Calculated properties

ZrFe2Si2 (space group I4/mmm) / DFT (r2SCAN) / shear modulus: 82 GPa / Young's modulus: 210 GPa
Ti3W10C13 (space group R-3m, #166) / DFT (r2SCAN) / shear modulus: 271 GPa / Young's modulus: 654 GPa
Y6Ni16Ge7 (space group Fm-3m, #225) / DFT (r2SCAN) / shear modulus: 65 GPa / Young's modulus: 169 GPa
DyTm3O6 (space group R3) / DFT (r2SCAN) / shear modulus: 74 GPa / Young's modulus: 192 GPa
VWSb (space group P4/nmm, #129) / DFT (r2SCAN) / shear modulus: 33 GPa / Young's modulus: 87 GPa
MgTi2B6 (space group C2/m, #12) / DFT-PBEsol / shear modulus: 217 GPa / Young's modulus: 489 GPa
Ba3Ni6V2O8(AsO4)4 (space group P1, #1) / r²SCAN+U / shear modulus: 45 GPa / Young's modulus: 112 GPa
Li4CaGd4Mg3Si4O16F8 (space group P1, #1) / DFT (r2SCAN) / shear modulus: 65 GPa / Young's modulus: 164 GPa
Ni2SnGe (space group Pmmn) / DFT (r2SCAN) / shear modulus: 39 GPa / Young's modulus: 107 GPa
Li2ZnGeSe2S2 (space group Pc, #7) / r²SCAN+rVV10 / shear modulus: 20 GPa / Young's modulus: 51 GPa
TiCoGa5 (space group P4/mbm) / DFT (r2SCAN) / shear modulus: 42 GPa / Young's modulus: 112 GPa
KBiTe2 (space group Fd-3m, #227) / DFT (r2SCAN) / shear modulus: 17 GPa / Young's modulus: 44 GPa
Mg9PtAu6 (space group Pm-3m, #221) / DFT (r2SCAN) / shear modulus: 29 GPa / Young's modulus: 78 GPa
BaLa4Cu4Au (space group Cmcm, #63) / DFT-PBEsol / shear modulus: 9 GPa / Young's modulus: 25 GPa
Mg3HgSn2Se8 (space group C2/m) / r²SCAN+rVV10 / shear modulus: 25 GPa / Young's modulus: 63 GPa
M-type lutetium tantalate (space group C2/c, #15) / DFT (r2SCAN) / shear modulus: 79 GPa / Young's modulus: 207 GPa
Sr2HfGeO6 (space group Fm-3m, #225) / DFT (r2SCAN) / shear modulus: 114 GPa / Young's modulus: 284 GPa
Zr3O (space group Imma, #74) / DFT (r2SCAN) / shear modulus: 82 GPa / Young's modulus: 205 GPa
Zr3SnN (space group Cmcm, #63) / DFT (r2SCAN) / shear modulus: 70 GPa / Young's modulus: 180 GPa
Zn5In4As4Te5 (space group Cmc21) / r²SCAN+rVV10 / shear modulus: 26 GPa / Young's modulus: 67 GPa
LiScTe2 (space group R-3m, #166) / r²SCAN+rVV10 / shear modulus: 25 GPa / Young's modulus: 63 GPa
LiTa2Se4 (space group Pmma, #51) / DFT (r2SCAN) / shear modulus: 38 GPa / Young's modulus: 93 GPa
Ba2Ta2O7 (space group Cmcm, #63) / DFT (r2SCAN) / shear modulus: 67 GPa / Young's modulus: 167 GPa
KSc3S5 (space group C2/m) / r²SCAN+rVV10 / shear modulus: 30 GPa / Young's modulus: 76 GPa
SrBiSbO6 (space group P312, #149) / DFT (r2SCAN) / shear modulus: 43 GPa / Young's modulus: 112 GPa
ScPd7 (space group Cmmm) / DFT (r2SCAN) / shear modulus: 54 GPa / Young's modulus: 147 GPa
RbAg2Se2 (space group P4/mmm, #123) / DFT-PBEsol / shear modulus: 12 GPa / Young's modulus: 32 GPa
Zr9Sn3C8 (space group R-3m, #166) / DFT (r2SCAN) / shear modulus: 115 GPa / Young's modulus: 283 GPa
LaY2AuO6 (space group P-1, #2) / DFT (r2SCAN) / shear modulus: 60 GPa / Young's modulus: 156 GPa
L12 ScIn3 / DFT (r2SCAN) / shear modulus: 23 GPa / Young's modulus: 61 GPa
Ba8Bi4Rh3IrO20 (space group P1) / r²SCAN+rVV10 / shear modulus: 42 GPa / Young's modulus: 108 GPa
NbMoCo2Si2 (space group Pmn21) / DFT (r2SCAN) / shear modulus: 129 GPa / Young's modulus: 328 GPa